[r2SCAN ΔSCF on r2SCAN+rVV10 geometries] bare Mo(110), surface Mo atom (bonded to 10 Mo, and to F of the adsorbate; level with the adsorbate-free surface's top heavy atom; one of 6 alike) beside reacted NF3 (split into N (on Mo) and 3 × F (on Mo)), coverage 0.89 per nm² (remark: its lab check passed, but had no case like this; other products may be lower): Mo 3d5/2 binding energy (referenced to the Fermi level, calibrated to one measured line) = 227.83 eV, E_B(Mo 3d5/2) − E_B(substrate Mo 3d5/2) = -0.07 eV, Mo 3d5/2 core-level shift excluding final-state screening, relative to the same line of the substrate = 0.05 eV, final-state (screening) contribution to the Mo 3d5/2 binding energy shift from the substrate line = -0.12 eV